DFT results

r2SCAN gives Ag1 F5 Ir1 (C2/c, monoclinic) (calculated at 300 K) a grain-interior phonon thermal conductivity parallel to a at 100 nm grain size of 1.1 W/mK, a single-grain lattice thermal conductivity κl (b axis, 100 nm grain) of 0.39 W/mK and a lattice contribution to the thermal conductivity along c within one grain of size 100 nm of 0.83 W/mK.
r2SCAN predicts that La3FeInS7 (P63) (at 300 K) has a grain-interior phonon thermal conductivity parallel to a at 100 nm grain size of 0.62 W/mK, a single-grain lattice thermal conductivity κl (b axis, 100 nm grain) of 0.62 W/mK and a lattice contribution to the thermal conductivity along c within one grain of size 100 nm of 0.91 W/mK.
r2SCAN gives O6 Rh1 Sr3 Yb1 (R-3c, rhombohedral) (calculated at 300 K) a grain-interior phonon thermal conductivity parallel to a at 100 nm grain size of 3.0 W/mK, a single-grain lattice thermal conductivity κl (b axis, 100 nm grain) of 3.0 W/mK and a lattice contribution to the thermal conductivity along c within one grain of size 100 nm of 5.3 W/mK.
r2SCAN+rVV10 predicts that CdInPSe (R3m) (at 300 K) has a grain-interior phonon thermal conductivity parallel to a at 100 nm grain size of 5.0 W/mK, a single-grain lattice thermal conductivity κl (b axis, 100 nm grain) of 5.0 W/mK and a lattice contribution to the thermal conductivity along c within one grain of size 100 nm of 3.4 W/mK.
r2SCAN predicts that Hf1 Nd2 S5 (Pnma, orthorhombic) (calculated at 600 K) has a grain-interior phonon thermal conductivity parallel to a at 100 nm grain size of 1.0 W/mK, a single-grain lattice thermal conductivity κl (b axis, 100 nm grain) of 1.6 W/mK and a lattice contribution to the thermal conductivity along c within one grain of size 100 nm of 1.4 W/mK.
r2SCAN predicts that F8 Pb1 Sr3 (I4/mmm, tetragonal) (calculated at 300 K) has a grain-interior phonon thermal conductivity parallel to a at 100 nm grain size of 2.4 W/mK, a single-grain lattice thermal conductivity κl (b axis, 100 nm grain) of 2.4 W/mK and a lattice contribution to the thermal conductivity along c within one grain of size 100 nm of 2.2 W/mK.
r2SCAN+U predicts that Fe1 O3 Sr2 (Immm, orthorhombic) (calculated at 600 K) has a grain-interior phonon thermal conductivity parallel to a at 100 nm grain size of 2.3 W/mK, a single-grain lattice thermal conductivity κl (b axis, 100 nm grain) of 3.1 W/mK and a lattice contribution to the thermal conductivity along c within one grain of size 100 nm of 2.6 W/mK.
r2SCAN+rVV10 gives Ca2 K3 Te6 U1 (C2/m, monoclinic) (calculated at 300 K) a grain-interior phonon thermal conductivity parallel to a at 100 nm grain size of 1.7 W/mK, a single-grain lattice thermal conductivity κl (b axis, 100 nm grain) of 1.4 W/mK and a lattice contribution to the thermal conductivity along c within one grain of size 100 nm of 1.2 W/mK.